Computed values

Within a second structure type, cubic ScZnIn in F-43m (type: ZrBeSi) is found to have a ΔV/V0 (original phase → ZrBeSi-type) of -6.9 % and a ΔEg (DFT, original → ZrBeSi-type structure) of 0.00 eV.